First-principles data

Q: What does r2SCAN give for Co2VSi (space group Fm-3m)?
A: The density ρ is 7.33 g cm⁻³, the signed distance to the hull of all other phases (positive above) is -59 meV atom⁻¹, the cohesive energy is 5.16 eV/atom and the density of states at the Fermi energy is 0.67 per eV per atom.

Task: estimate the GW (G0W0 from r²SCAN) result for orthorhombic InS (start: r²SCAN).
Answer: computed energy band gap 1.9 eV
Measurements on it find a band gap of 1.9 eV (orthorhombic).

Task: estimate the r2SCAN result for Y2Fe2Ni15 (space group R-3m).
Answer: formation energy from the elements -0.2 eV/atom

Task: estimate the r²SCAN+rVV10 result for Ga3O3N (space group Imm2).
Answer: volume 10 Å^3/atom

Q: What does HSE06 give for zircon LuVO4?
A: The computed energy band gap is 4.5 eV.
As measured, it has a band gap of 3.8 eV (single crystal).

Q: What does r²SCAN+rVV10 give for Zr2O (0001) (space group P-31m)?
A: The specific surface energy is 1.9 J m⁻².

Task: estimate the r²SCAN+rVV10 result for LaPt2Si2 (112) (space group P4/nmm).
Answer: work function φ 3.9 eV

Q: What does r²SCAN+U ΔSCF, scaled to measurement give for CaMgS2 (space group P3m1)?
A: The estimated E_abs (Ce³⁺, lowest 4f→5d) is 2.81 eV.

Task: estimate the r²SCAN+rVV10 result for the (001) surface of RhAs (space group Pnma).
Answer: work function φ 4.8 eV

Task: estimate the r2SCAN result for Sr4Co3O10 (space group P2_1/c).
Answer: formation energy from the elements -2.2 eV/atom

Task: estimate the HSE06 result for KBi5Nb4O18 (space group Cm).
Answer: formation energy from the elements -2.0 eV/atom

Q: What does the study of doping limits (r²SCAN, against HSE06's band edges) give for Sr2ZnN2 (space group I4/mmm)?
A: The depth of the n-type pinning level below the bottom of the conduction band is -0.96 eV, the p-type pinning level E_pin − E_VBM is 0.69 eV and the doping limit (lesser of n-type and p-type) is -0.96 eV.

Task: estimate the r²SCAN+rVV10 result for Nb5Mo (space group C2/m).
Answer: net magnetization 0.0 μ_B/atom

Task: estimate the r²SCAN+rVV10 result for Ag2CdSiS4 (space group I-4).
Answer: density ρ 4.57 g cm⁻³, signed distance to the hull of all other phases (positive above) -4 meV atom⁻¹ and cohesive energy 3.66 eV/atom

Q: What does r2SCAN give for YNiAl (space group P-62m)?
A: The ΔE for the lowest-energy site swap of two unlike atoms is 1.27 eV.

Task: estimate the r²SCAN+rVV10 result for Ti4WC5 (space group R-3m).
Answer: formation energy from the elements -0.8 eV/atom